Simulation summary

crystal; symmetry; case; functional; remark; result
Si₃H₈(ads) → SiH₃SiH₂SiH₂(ads) + H(ads) on Si-terminated CoSi₂(111); -; -; RPBE//rev-vdW-DF2; "not checked against measurements; an adsorbed state has a lower form, perhaps behind a barrier; a pose with a barely broken bond is lower"; ΔE_r (each adsorbed species calculated separately) -0.84 eV
O vacancy close to the o-Hf₀.₅Zr₀.₅O₂(100)/a-SiO₂ heterointerface; -; 5.0 Å into the amorphous SiO2 from interface 1, total charge 0, reaction: Si-Si + H2O → Si-OH + H-Si; DFT-HSE06; "one path at one site in one model; may include a change elsewhere in the stack; the products have a lower arrangement; not checked against measurements"; energy of the final state with respect to the neutral site plus free H₂O -1.23 eV
W(110) (clean surface); -; pinacolborane adsorbed, 1.13 nm² of surface per supercell; transition-state theory on r2SCAN+rVV10; -; "Arrhenius desorption activation energy of the intact molecule at 250 °C 2.27 eV; lg(A/s⁻¹) for desorption of the undissociated molecule, T = 250 °C 17.7; base-10 logarithm of the rate constant for desorption of the intact molecule in s⁻¹ at 150 °C -9.3; base-10 logarithm of the rate constant for desorption of the intact molecule in s⁻¹ at 250 °C -4.1; base-10 logarithm of the rate constant for desorption of the intact molecule in s⁻¹ at 350 °C -0.6; base-10 logarithm of the rate constant for desorption of the intact molecule in s⁻¹ at 450 °C 1.9"
one Ne atom on free-standing monolayer h-BN with a four-atom hole (one N and its three neighbours) whose 6 rim atoms each carry one H; -; -; HSE06-D3(BJ) on r2SCAN+rVV10 geometries; "r2SCAN+rVV10 missed its lab check on the few such cases measured; partly strain, at r2SCAN+rVV10's lattice constant"; "permeation transition-state energy relative to the gas phase 0.57 eV; energy barrier E_b for crossing the membrane from the physisorption well 0.61 eV"
Al₂Ti; Cmmm, #65; vacancy-mediated Ti self-diffusion jump, initial and final sites 3.92 Å apart, fractional Δr = (1, 0, 0), lattice parameter a smaller than b; LAK + a wind-force scattering model; "the same calculation in r2SCAN missed its lab check; its sign is often wrong in transition metals"; electromigration wind-force coefficient K, Z*_wind × ρ, with j parallel to the jump vector (negative = force in the direction of electron flow) -129 uOhm cm
perovskite cell of 8 BaTiO₃ units with 6 of its titanium atoms replaced by zirconium; -; one quasi-random cell, stress-free, space group Cmc21, pseudocubic axes a ≤ b ≤ c; DFT (LDA); "the same calculation in r2SCAN+rVV10 missed its lab check; the cell is polar, so this may be a frozen ferroelectric's response"; "soft phonon frequency for polarization along a 103 cm-1; soft-mode frequency along the b axis 103 cm-1; soft-mode frequency along the c axis 115 cm-1; soft-mode fraction of the ionic dielectric constant along a 0.25; relative weight of the soft mode in the phonon part of the permittivity (E ∥ b) 0.25; fraction of the c-axis ionic permittivity due to the soft mode 0.11"
Si on Hf's site in a stack of monoclinic HfO2(010) between Pt(111) electrodes; -; 3.2 Å from the electrode's outer plane at interface 1, in the monoclinic HfO2, at a site bonded to 7 O, 9.4×10¹³ per cm²; DFT-r2SCAN; "one site in one model; the defect moves or rebonds away from this site; not checked against measurements"; defect formation energy at the electrode's Fermi energy, with chemical potentials taken from Si and hcp Hf 2.84 eV
electron-attachment-induced fragmentation of vapor-phase SiH₂BrI into SiH₂I⁻ and neutral Br; -; -; B2GP-PLYP-D3(BJ)//ωB97X-D3(BJ); not checked against measurements; thermochemical threshold at 0 K 1.75 eV
hexafluoroacetylacetone (enol) adsorbed on bare bixbyite Y2O3(111); -; coverage 0.52 per nm², reacted: split into C5HO2F6 (on Y) and H (on O), 1 O-H bond opened; rev-vdW-DF2//r2SCAN+rVV10; "not checked against measurements; other products may be lower"; reaction energy for chemisorption from the gas, with reaction at the surface (negative = exothermic) -3.48 eV
porous carbon-doped oxide (SiCOH) with a methyl-to-silicon ratio of 2:3 (Si₂₇C₁₈O₄₅H₅₄ supercell); -; one Xe atom, at the transition state in the bottleneck of one simulation cell, centered 2.45 Å from the nearest atom of the unperturbed glass, shortest contact Xe···H 2.88 Å; r2SCAN+rVV10; "the glass is a bond-switching model; the top is approximate, as no saddle converged"; "highest harmonic vibrational wavenumber of the guest in the rigid glass 60 cm-1; 2nd highest harmonic frequency of the guest (host atoms fixed) 30 cm-1"
F loss from SiF₂I₂* to give SiFI₂* and F* on the Si-terminated (101̄1) facet of hexagonal-phase MoSi₂; -; -; harmonic transition-state theory on optB88-vdW//rev-vdW-DF2; "the same calculation in rev-vdW-DF2 missed its lab check on barriers; an adsorbate has partly split"; base-10 logarithm of the per-site reverse rate constant in s⁻¹ at 300 °C and unit coverages -0.3
initially bare bixbyite In2O3(111), after replacing 3.4 O per nm² by S; -; 1.78 nm² cell; r2SCAN+rVV10; from a provisional projection; "ICOHP(S-In), mean for added S bonded to 3 In -4.21 eV; mean sulfur–indium bond order (ICOBI) for added sulfur bound to 3 In 0.66"
amorphous oxide with a metal composition of In:Ga:Zn = 1:3:6; -; "Ga atom (neighbours O at 1.79, 1.86 and 1.86 Å; nearest metal Zn at 2.55 Å; 1.63 Å from the defect) with the most spin in its sphere at an O vacancy (charge +1; the missing O was bonded to 1 Ga and 2 Zn; nearest metals Ga at 1.6 Å, Zn at 1.7 Å, Zn at 2.6 Å, Ga at 3.0 Å and Zn at 3.7 Å)"; DFT-r2SCAN; "a learned potential made the glass; this form is never the stable one in HSE06"; "atomic s spin population ρ_s in the PAW sphere 0.049 electrons; p spin population ρ_p inside the atom's PAW sphere 0.094 electrons; d-orbital spin population in the atom's PAW sphere 0.016 electrons"
Si2H6 adsorbed on fluorinated monoclinic HfO2(-111), with 18.3 F per nm²; -; coverage 0.76 per nm², intact; r2SCAN+rVV10; "the surface is metastable, as it has a lower form; some Bader basins are ill defined"; sum of the net atomic Bader charges over the adsorbate 0.10 e
OSiO(ads) → SiO(ads) + O(ads) on Al-terminated Al₃Ti(110); -; -; rev-vdW-DF2; -; "O-Si separation at the saddle point for the dissociating bond 2.29 angstrom; ν_imag of the transition state (magnitude, slab frozen) 157 cm-1; net atomic Bader charges summed over the adsorbate in the transition state -2.95 e; ZPE difference between transition state and initial state -0.05 eV"
a-InGaZnO₄ (cooling rate 270 K/ps); -; "O atom (of a hydroxyl; neighbours Zn at 2.08 Å (which has 4 O), In at 2.22 Å (6 O), In at 2.25 Å (6 O); H at 0.971 Å; 0.97 Å from the defect) at interstitial H (charge +1; as a hydroxyl; nearest metals In at 2.7 Å, Zn at 2.8 Å, In at 2.8 Å, In at 3.1 Å and In at 3.1 Å)"; r2SCAN with a full core hole; "such values missed their lab check; a learned potential made the glass; includes a lasting rearrangement of the glass"; "chemical shift of the O K absorption edge onset vs. the same atom with the defect absent 2.28 eV; ΔE_centroid (O K-edge XAS, relative to the same atom without the defect) 1.25 eV"
GaF₃(011̄2) surface at its five-coordinated site; -; reaction Ga* + F* + SiCl4(g) → GaCl* + SiFCl3(g) at a top Ga atom (originally bonded to 5 F), periodic surface cell, 2.01 nm² in area; HSE06-D3(BJ)//r2SCAN+rVV10; "not checked against measurements; a state may be metastable"; reaction energy ΔE for taking up the ligand -0.53 eV
Co(0001) with adsorbed CHCCHCO; -; -; r2SCAN+rVV10//rev-vdW-DF2; the same calculation in rev-vdW-DF2 missed its lab check on binding energies; "harmonic free energy of adsorption at 10 Pa and 200 °C -2.52 eV; harmonic free energy of adsorption at 10 Pa and 300 °C -2.21 eV; harmonic free energy of adsorption at 10 Pa and 400 °C -1.89 eV"
zinc-blende BP; F-43m; interstitial Li, charge +1, no free-carrier scattering; PBEsol (partly with r2SCAN force constants) + T-matrix and Boltzmann transport; the same calculation in r2SCAN missed its lab check on dopants that give free carriers; "phonon thermal conductivity at 300 K and a defect density of 1 × 10¹⁷ cm⁻³ 495 W m⁻¹ K⁻¹; κ_ph (T = 300 K, n_def = 1 × 10¹⁸ cm⁻³) 493 W m⁻¹ K⁻¹; lattice thermal conductivity at 300 K for a defect concentration of 1 × 10¹⁹ cm⁻³ 476 W m⁻¹ K⁻¹; 300 K lattice thermal conductivity at a defect density of 1E20 cm-3 378 W m⁻¹ K⁻¹; lattice thermal conductivity at 300 K for a defect concentration of 1 × 10²¹ cm⁻³ 200 W m⁻¹ K⁻¹"
HZO (HfZrO₄); P2₁, #4; interstitial Si, chemically ordered alloy, growth conditions giving the lowest formation energy, Δμ(Si) = -0.02 eV with respect to elemental Si; r2SCAN with HSE06 band edges; "a lower state may be missing; an unsure finite-size correction; not checked against measurements"; "formation energy E_f of the defect with charge +4 for a Fermi level at the top of the valence band -9.95 eV; formation energy (E_F = E_g/2) 1.46 eV"
gas-phase ion-pair formation e⁻ + Hf(OMe)3 → Hf(OMe)2⁺ + OCH3⁻ + e⁻; -; -; ωB97M-V//ωB97X-D3(BJ); not checked against measurements; thermochemical threshold at 0 K 9.57 eV
an adlayer of atomic N on Ru(0001); -; 1.02 nm² cell; harmonic free energies on RPBE//rev-vdW-DF2; rough, and ignores reactions; "equilibrium adsorbate coverage at 200 °C, p(N₂) = 10 Pa 1.0 per nm²; equilibrium adsorbate coverage at 300 °C, p(N₂) = 10 Pa 1.0 per nm²; equilibrium adsorbate coverage at 400 °C, p(N₂) = 10 Pa 0.0 per nm²"
gas-phase dissociative electron attachment e⁻ + Mo(cod)(CO)4 → Mo(cod)(CO)3⁻ + CO; -; cod: 1,5-cyclooctadiene; PBE0-D3(BJ)//ωB97X-D3(BJ); not checked against measurements; thermochemical threshold at 0 K 0.19 eV
bare Ru(0001) versus amorphous Ta2O5 with 4.7 OH per nm²; -; initial uptake of bis(ethylcyclopentadienyl)ruthenium with no inhibitor, precursor at 10 Pa; transition-state theory on rev-vdW-DF2//r2SCAN+rVV10 (no better than guessing on published processes); "this method missed its lab check on sticking probabilities; first steps on ideal surfaces, not a film's selectivity; one patch of a glass that a learned potential made; the slab has a lower form; this approach missed its lab check on selectivity; uptake on Ru(0001) may be too high"; "lg of the substrate-to-substrate uptake rate ratio, Ru(0001) divided by Ta₂O₅, T = 150 °C 11.0; lg of the substrate-to-substrate uptake rate ratio, Ru(0001) divided by Ta₂O₅, T = 250 °C 9.8; lg of the substrate-to-substrate uptake rate ratio, Ru(0001) divided by Ta₂O₅, T = 350 °C 9.2"
monoclinic Hf₀.₅Zr₀.₅O₂ (P21/c) alloyed with Ga and Ta at 6.25% and 6.25% of the metal sites, respectively; -; zero external stress, random alloy modelled by one Hf₁₄Zr₁₄Ga₂Ta₂O₆₄ SQS; DFT-HSE06; -; "mean static dielectric constant at fixed strain 18.9; smallest principal value of ε_r^S (static) 15.9; middle eigenvalue of the static dielectric tensor at fixed strain 19.5; maximum principal value of the clamped static dielectric tensor (constant strain) 21.1"
V_Ga in free-standing monolayer GaSe; -; -; DFT-HSE06; such values missed their lab check; "ε(−1/−2) − E_v 3.20 eV; E_c − ε(−1/−2) -0.35 eV; ε(-1/-2) − E_vac -3.11 eV"
beta-Si₃N₄ (0001) with 6.0 OH and 6.0 NH groups per nm²; -; "reaction O-H* + HfCl4 → O-HfCl3* + HCl at a full inhibitor layer of bis(dimethylamino)dimethylsilane (bound by SiMe2(NMe2)2 + H* → SiC4H12N* + C2H7N; 2.0 per nm²), lateral cell area 1.50 nm², under 10 Pa of gas"; transition-state theory on ωB97M-V//r2SCAN+rVV10; "not checked against measurements; the slab has a lower form; with estimated vibrations"; "Arrhenius activation energy referenced to the adsorbed state at 250 °C 1.35 eV; common logarithm of the forward reaction rate coefficient (per second, from the adsorbed state) at 250 °C 0.1; log10 of the back-reaction rate constant in s⁻¹ at 250 °C 10.1; log10 of the fraction of impinging molecules that react at 250 °C -8.8"
CHC* dissociation to C2* + H* on Si-terminated PtSi(011) (cell axes ordered b < a < c); -; -; harmonic transition-state theory on optB88-vdW//rev-vdW-DF2; the same calculation in rev-vdW-DF2 missed its lab check on barriers; "200 °C forward rate constant, log10(k/s⁻¹) -8.2; 300 °C forward rate constant, log10(k/s⁻¹) -4.6; 400 °C forward rate constant, log10(k/s⁻¹) -2.1; base-10 logarithm of the per-site reverse rate constant in s⁻¹ at 300 °C and unit coverages 3.5"
non-crystalline Ga-Zn oxide of metal composition Ga:Zn = 1:1; -; O atom (bonded to 4 Zn at 1.96 to 2.09 Å), defect-free, melt-quenched sample 2; LAK on r2SCAN geometries; "such values missed their lab check; a learned potential made the glass"; ¹⁷O C_Q 0.97 MHz
fully oxygen-covered TiN(111), with the O adatoms extending the N sublattice and a third of them carrying H; -; "C atom (in C4H12N, which has no bond to the surface; bonded to 2 H and 2 C; one of 2 alike) of reacted BuNH2 (turned into C4H12N (with H from the slab, with no bond to the surface)), at a coverage of 1.08/nm²"; PBEsol ΔSCF on r2SCAN+rVV10 geometries; "not checked against measurements; an idealized termination; other products may be lower; the hole is probably overscreened in this small cell; a charge-transfer final state, so the main line may lie higher"; core-level C 1s binding-energy shift (relative to C bonded to 2 H and 2 C in gaseous BuNH2, 1.52 and 1.52 Å from its heavy neighbours, after adding the adsorbate-free surface's work function) -0.58 eV
NH₃* dissociation to NH₂* + H* on NH/Mo(110) with 7.1 NH species/nm²; -; slab area 1.12 × 10⁻¹⁴ cm² per cell; RPBE//rev-vdW-DF2; "the layer rearranges into a lower form than its reference; the layer has a lower arrangement that the search missed; counts from the reactant's rearranged layer; the search may have missed a lower arrangement of the layer"; activation energy from the adsorbed reactant 0.76 eV
α-alumina; -; defect pair of interstitial H and interstitial H, charge +2, C1 symmetry, local vibrational mode: the highest of 6, mainly a stretch of O-H; HSE06 at r2SCAN's lattice; rough, as the stretch pulls hard on its neighbours; harmonic vibrational wavenumber 3342 cm-1